transition-state theory on HSE06-D3(BJ)//r2SCAN+rVV10 gives the reaction O-H* + Ru(cymene)(chd) → O-Ru(chd)(cymene·H)* (Ru(cymene)(chd) = (1,3-cyclohexadiene)(p-cymene)ruthenium) at a full inhibitor layer of acetic acid (bound by AcOH + OH* → C2H3O2* + H2O; 3.4 per nm²), less one molecule per cell, on amorphous SiO$_{2}$ with 4.1 OH per 100 Å² of surface (supercell area 1.45 nm², p$_{gas}$ = 10 Pa) (remark: not checked against measurements; an unconfirmed saddle; one patch of a glass that a learned potential made; the product can fall back, so it assumes a further step that takes 1 s; the slab has a lower form; with estimated vibrations) a log10 of the net rate per site in s⁻¹, ignoring competing reactions (150 °C) of -20.3, a log10 of the net rate per site in s⁻¹, ignoring competing reactions (250 °C) of -19.6 and a log10 of the net rate per site in s⁻¹, ignoring competing reactions (350 °C) of -19.0. transition-state theory on r2SCAN+rVV10 predicts that the reaction RuCp2 → C10H9Ru* + H* (by C-H scission, on the surface's metal atoms; RuCp2 = bis(cyclopentadienyl)ruthenium) at a full inhibitor layer of bis(dimethylamino)dimethylsilane (bound by SiMe2(NMe2)2 → SiC4H12N* + C2H6N*; 1.1 per nm²), less one molecule per cell, on pristine TiN(100) (supercell area 1.78 nm², p$_{gas}$ = 10 Pa) (remark: not checked against measurements; an unconfirmed saddle; assumes that the H is carried off; other bonds change too; with estimated vibrations) has a log10 of the net rate per site in s⁻¹, ignoring competing reactions (150 °C) of -0.3, a log10 of the net rate per site in s⁻¹, ignoring competing reactions (250 °C) of -0.2 and a log10 of the net rate per site in s⁻¹, ignoring competing reactions (350 °C) of -0.1. transition-state theory on optB88-vdW//r2SCAN+rVV10 predicts that the reaction N-H* + GeCl4 → N-GeCl3* + HCl on amorphous Si2N2O with 1.7 NH2, 3.4 OH and 3.4 NH per nm² (1.18 nm² cell, gas at 10 Pa) (remark: r2SCAN+rVV10 missed its lab check on sticking probabilities; includes a surface proton's move; its edge-sharing tetrahedra may be unusually reactive; one patch of a glass that a learned potential made; the slab has a lower form) has a log10 of the net rate per site in s⁻¹, ignoring competing reactions (150 °C) of -0.4, a log10 of the net rate per site in s⁻¹, ignoring competing reactions (250 °C) of -0.5, a log10 of the net rate per site in s⁻¹, ignoring competing reactions (350 °C) of -0.6 and a log10 of the net rate per site in s⁻¹, ignoring competing reactions (450 °C) of -0.6. transition-state theory on rev-vdW-DF2//r2SCAN+rVV10 gives the reaction CF3C2H4SH → C3H4F3S* + H* (by S-H scission, opening one of the surface's Si-N bonds) on amorphous Si$_{3}$N$_{4}$ surface with 4.3 NH$_{2}$ nm⁻² and 4.3 NH nm⁻² (supercell area 1.16 nm², p$_{gas}$ = 10 Pa) (remark: this method missed its lab check on sticking probabilities; its edge-sharing tetrahedra may be unusually reactive; one patch of a glass that a learned potential made; the product can fall back, so it assumes a further step that takes 1 s; the slab has a lower form; with estimated vibrations) a log10 of the net rate per site in s⁻¹, ignoring competing reactions (150 °C) of -10.0, a log10 of the net rate per site in s⁻¹, ignoring competing reactions (250 °C) of -11.0, a log10 of the net rate per site in s⁻¹, ignoring competing reactions (350 °C) of -11.6 and a log10 of the net rate per site in s⁻¹, ignoring competing reactions (450 °C) of -12.0.